formula, case, functional, remark, closest C(ads)–Rh(surf) contact [Å], closest I(ads)–Rh(surf) contact [Å], max. C-H bond length (adsorbate) [Å], internal C-C bond length of the adsorbate [Å], length of the C–I bond in the adsorbed state [Å]
CH3CHI on CO/Rh(111) at a precoverage of 9.9 CO/nm², surface cell area 1.01 nm², rev-vdW-DF2, "the layer rearranges into a higher form than its reference, and a lower one may exist; an adsorbed state may be short-lived", 2.09, 2.68, 1.10, 1.51, 2.19